Crystal & Symmetry & Functional & Volume per atom [Å^3/atom] \\
\hline
Si2O3F2 & I-42d & r²SCAN & 25.5 \\
Sr2HfZrO6 & Fm-3m & r²SCAN & 14.1 \\
MnSI & Pmmn & r2SCAN+rVV10 & 26.2 \\
Tl2SeO3 (thallous selenite) & Cm & r2SCAN+rVV10 & 19.6 \\
LiCr(BF4)F2 & P-1 & r2SCAN+U & 13.8 \\
Ac2Ti3O9 & Cmmm & r²SCAN & 12.9 \\
Li3Ni5Si2 & R-3m & r²SCAN & 10.4 \\
K2LiTlBi2 & Ibam & r²SCAN & 34.6 \\